orthorhombic AuYSrSe₂S [Cmcm, #63] | DFT-r2SCAN | formation energy: -1.7 eV per atom
NiGaCrO4 [P4122] | r2SCAN+U | formation energy: -2.0 eV per atom
trigonal Cu₂YErO₄ [P-3m1, #164] | DFT-r2SCAN | formation energy: -2.6 eV per atom
La2Zn2In3 [Cmcm] | DFT-r2SCAN | formation energy: -0.5 eV per atom
Na2Cu2Zr3S8 [C2/m] | DFT-r2SCAN | formation energy: -1.5 eV per atom
orthorhombic AlCa₂Si₃ [Imm2, #44] | DFT-r2SCAN | formation energy: -0.4 eV per atom
Hf3Ni4Bi2Sb2 [I-42m] | DFT-r2SCAN | formation energy: -0.5 eV per atom
CaFeO(AsO4) [P212121] | r2SCAN+U | formation energy: -2.1 eV per atom
monoclinic ThCaRb₂Se₄ [P2/m, #10] | r2SCAN+rVV10 | formation energy: -2.0 eV per atom
orthorhombic ZnBaP₁₄ [Pnma, #62] | DFT-r2SCAN | formation energy: -0.3 eV per atom
C13H7Cl2N2O2 [P-1] | r2SCAN+rVV10 | formation energy: 0.0 eV per atom
monoclinic CaSb₂ (calcium diantimonide) [P2₁/m, #11] | r2SCAN+rVV10 | formation energy: -0.7 eV per atom